Simulation summary

1. hexagonal ScZrSnC(11$\bar{2}$0) surface (space group P6$_3$mc, #186), slab thickness = 5.0 Å: PBEsol surface energy 1.99 J/m²
2. Hf3Pd5 (space group P4/mmm), (110) surface, 7.2 Å film: PBEsol surface energy 1.71 J/m²
3. rhombohedral MgCd$_4$S$_3$Se$_2$(11$\bar{2}$0) surface (space group R3m, #160), slab thickness = 8.3 Å: PBEsol surface energy 0.40 J/m²
4. cubic KNa$_2$P(110) surface (space group Fm$\bar{3}$m, #225), slab thickness = 7.6 Å: SCAN+rVV10 (remark: doubtful: it includes the strain energy of another functional's geometry) surface energy 0.57 J/m²
5. orthorhombic RbAgO$_2$(100) surface (space group Cmcm, #63), slab thickness = 9.3 Å: HISS (remark: doubtful: it includes the strain energy of another functional's geometry) surface energy 0.18 J/m²
6. tetragonal Sr$_2$MgZnBi$_4$(100) surface (space group I$\bar{4}$m2, #119), slab thickness = 9.1 Å: HISS (remark: doubtful: it includes the strain energy of another functional's geometry) surface energy 0.52 J/m²
7. V4W3 (space group I4/mmm), (001) surface, 10.6 Å film: r2SCAN+SOC (remark: doubtful: it includes the strain energy of another functional's geometry) surface energy 4.01 J/m²
8. tetragonal Ti$_3$FeIr$_2$(101) surface (space group P4/mmm, #123), slab thickness = 11.2 Å: HSE06 (remark: doubtful: it includes the strain energy of another functional's geometry) surface energy 2.87 J/m²